Q: What does DFT (PBEsol) give for a (100)-oriented slab of In3MgY4 (~10 Å thick ({110} of the parent cubic lattice), outermost In replaced by Pb)?
A: The workfunction is 3.74 eV.

Q: What does HSE06 hybrid DFT give for a (10-10)-oriented surface of IrSrZn2 in #194 (11.2-Å-thick slab)?
A: The workfunction is 3.15 eV.

Q: What does DFT (PBEsol) give for a (110)-oriented surface of AuInScZn in #216 (7.0-Å-thick slab)?
A: The workfunction is 4.25 eV.

Q: What does HSE06 hybrid DFT give for a (110)-oriented surface of CoRh in #99 (5.5-Å-thick slab) (remark: doubtful: the k-mesh, or the interpolation on it, may be too coarse)?
A: The workfunction is 4.41 eV.